Computed values

## Gd2LuFeO6 in P2_1/c, no. 14
r2SCAN meta-GGA results
energy of formation: -3.21 eV/atom

## Li3O(N3) in R3m, no. 160
r²SCANh results
energy of formation: -0.86 eV/atom